DFT results

AgNi<sub>2</sub>Sc<sub>3</sub> in No. 123, on the lattice of Sc3Pd2Ag by MACE-MPA-0 (machine-learned potential) => bulk modulus B 64 GPa
LuNi6Se8 in Fm-3m by r²SCAN => bulk modulus B 73 GPa
trizirconium tetranitride in No. 62 by PBEsol => bulk modulus B 210 GPa; vs lab value: Zr3N4 (cubic (c-Zr3N4), I-43d): bulk modulus = 219 GPa
SrCu2SnSb2 in P-3m1 by PET-MAD-S 1.6 (machine-learned potential) => bulk modulus B 53 GPa
Cu<sub>2</sub>AgPS<sub>4</sub> in No. 121 by r²SCAN => bulk modulus B 78 GPa
LaHAt2 in R3m, on the lattice of LaFAt2 by HSE06+D3 => bulk modulus B 13 GPa
ordered Mo<sub>1.5</sub>W<sub>1.5</sub>Sn in No. 148 by SevenNet-l3i5 (machine-learned potential) => bulk modulus B 204 GPa
Co<sub>5</sub>Mo in No. 65 by r²SCAN => bulk modulus B 209 GPa